DFT results

| formula | symmetry | case | method | result | expt. |
|---|---|---|---|---|---|
| BaZrO2 | R3m | - | DFT-PBE | density 5.151 g/cm³; mean distance to the nearest neighbour 2.183 Å; lattice constant a 3.745 Å; lattice constant c 20.75 Å; mean distance from the Zr site to its 4 nearest neighbours 2.114 Å | - |
| Ni₂HgGe | Fm-3m | - | DFT-PBEsol | density 11.73 g/cm³; mean distance to the nearest neighbour 2.619 Å; lattice constant a 6.047 Å; mean distance from the Hg site to its 8 nearest neighbours 2.619 Å | - |
| LuYSc₂O₆ | P4/mmm | - | DFT-PBE | density 5.819 g/cm³; mean distance to the nearest neighbour 2.166 Å; lattice constant a 4.004 Å; lattice constant c 8.007 Å; mean distance from the Sc site to its 6 nearest neighbours 2.002 Å | - |
| Mn₃PtAu₂Sb₃ | P3m1 | - | DFT-PBEsol | density 9.999 g/cm³; mean distance to the nearest neighbour 2.691 Å; lattice constant a 4.439 Å; lattice constant c 10.89 Å; mean distance from the Au site to its 8 nearest neighbours 2.740 Å | - |
| InAlO₃ | Pm-3m | - | DFT-PBE | density 6.137 g/cm³; mean distance to the nearest neighbour 2.013 Å; lattice constant a 3.717 Å; mean distance from the In site to its 12 nearest neighbours 2.628 Å | - |
| ZnTiBr6 | R-3 | - | DFT-PBEsol | density 4.863 g/cm³; mean distance to the nearest neighbour 2.512 Å; lattice constant a 6.370 Å; lattice constant c 17.27 Å; mean distance from the Br site to its 2 nearest neighbours 2.549 Å | - |
| AuScSSe | R3m | - | DFT-PBE | density 7.085 g/cm³; mean distance to the nearest neighbour 2.657 Å; lattice constant a 3.960 Å; lattice constant c 18.27 Å; mean distance from the Sc site to its 6 nearest neighbours 2.700 Å | - |
| Ti₃SiO₈ | Cmmm | - | DFT-PBE | density 4.149 g/cm³; mean distance to the nearest neighbour 1.874 Å; lattice constant a 6.408 Å; lattice constant b 6.428 Å; lattice constant c 5.823 Å; mean distance from the Ti site to its 6 nearest neighbours 1.970 Å | - |
| diarsenic triselenide | R-3m | - | PBE+D3(BJ) | density 5.739 g/cm³; mean distance to the nearest neighbour 2.658 Å; lattice constant a 3.772 Å; lattice constant c 27.25 Å; mean distance from the As site to its 6 nearest neighbours 2.706 Å | As2Se3 (amorphous): density 4.6 g/cm³ |
| CsW2O6 | Fd-3m | -2% biaxial strain in the (001) plane | DFT-PBEsol | density 7.387 g/cm³; mean distance to the nearest neighbour 2.054 Å; shortest distance from O to its first shell of neighbours 1.905 Å; longest distance from O to its first shell of neighbours 1.924 Å; strain normal to the (001) plane 1.399 % | - |
| tetragonal sodium metaniobate | P4/mbm | - | DFT-PBEsol | density 4.591 g/cm³; mean distance to the nearest neighbour 2.082 Å; lattice constant a 5.477 Å; lattice constant c 3.953 Å; mean distance from the Nb site to its 6 nearest neighbours 1.977 Å | a = 5.564, c = 3.943 Å (phase II, tetragonal, 873 K); NaNbO3 (orthorhombic, Pbcm): density 4.55 g/cm³ |
| YNbFe₄ | F-43m | - | DFT-PBEsol | density 8.009 g/cm³; mean distance to the nearest neighbour 2.591 Å; lattice constant a 6.952 Å; mean distance from the Nb site to its 16 nearest neighbours 2.913 Å | - |